The band of the O-H stretch of OH bonded to Hf and Si (one mode per cell) at the reacting site after the step O-HfCl3* + O → O-HfOCl2* + Cl (earlier: HfCl4 binds at O-H and loses Cl as HCl) on hydroxylated α-cristobalite SiO$_2$(101) (single silanols, 4.9 OH/nm²) (in-plane cell area of 1.6 nm²) was studied in r²SCAN+rVV10 (remark: the product may have lower forms), where its d$_{avg}$ of the bonds involved in the stretching mode equals 0.969 angstrom and its bond-parallel Cartesian force constant k$_∥$ between the two bonded atoms equals 46.6 eV/Å².